Calculations on PtNi<sub>3</sub>Pb<sub>4</sub> (#160) with MACE-MPA-0 (machine-learned potential) yield an E<sub>form</sub> of 0.12 eV atom⁻¹.